DFT results

crystal; system; method; remark; cell volume per cation at the saddle point [Å3]; calculated E_gap (at the transition state) [eV]
Hf0.5Zr0.5O2:Ba (Pca2₁, 6.25% cation-site substitution, 3.12% of O sites vacant for charge balance); (001) film, +2% biaxial strain, one Hf15Zr15Ba2O62 SQS, lowest-barrier unconstrained switching path found, 32 f.u.; r²SCAN+rVV10; -; 35.51; 4.42
polar orthorhombic (Pca21) Hf0.75Zr0.25O2 with Ga on 6.25% of the cation sites and compensating vacancies on 1.56% of the O sites; stress-free, one quasi-random Hf23Zr7Ga2O63 cell, lowest unconstrained path found for polarization reversal in 32 formula units; r²SCAN+rVV10; the saddle is unconfirmed; 33.12; 4.29